Calculated properties

ordered Ta₀.₅Nb₀.₅P in Cm; PET-OMAD-S (machine-learned potential); volume: 15.5 Å³/atom
Cs₃Mn₂NiO₆ in P1; PBE+U; largest spin moment on one atom: 3.820 μB